Calculations on an O atom (bonded to 2 In and 1 Ga; 2.74 Å from the defect) at interstitial H (charge -1; as a hydroxyl; nearest metals Ga at 2.4 Å, Ga at 2.5 Å, In at 2.6 Å, Ga at 3.0 Å and Ga at 3.1 Å) in amorphous InGaO_x (In/Ga = 1/5) with HSE06 on r2SCAN geometries (remark: such values missed their lab check; a learned potential made the glass; metals trap two of the electrons, and in HSE06 such forms are almost never as stable as charge +1) yield a quadrupole coupling C_Q of ¹⁷O of 3.63 MHz.
Calculations on the gas-phase protolysis Ru(CH2CHCH2)2(cod) + HI → Ru(CH2CHCH2)(cod)I + CH3CHCH2 (cod: 1,5-cyclooctadiene) with PW6B95-D3(BJ)//ωB97X-D3(BJ) (remark: the same calculation in ωB97M-V missed its lab check on transition metals' reaction enthalpies) yield a reaction enthalpy at 298 K of -40.2 kJ/mol.